1. hydroxyl-terminated monoclinic ZrO2 (-111) (terminal OH: 2.3 nm⁻², bridging OH: 2.3 nm⁻², H2O: 2.3 nm⁻²), surface Zr atom (bonded to 6 O; 2.1 Å below the surface's top heavy atom; one of 3 alike): r2SCAN+rVV10 shortest Zr–O bond length 2.00 angstrom, length of the longest zirconium–oxygen bond 2.19 angstrom